Computed values

distorted cubic TaN(100), bare, with adsorbed SF₆ (coverage 0.65 per nm², reacted: split into SF2 (on Ta) and 4 × F (on Ta), 4 S-F bonds opened) was studied in r2SCAN+rVV10 (remark: the thin slab distorts; the surface is metastable, as it has a lower form), where its dispersion component of the adsorption energy from the nonlocal correlation functional equals -0.42 eV.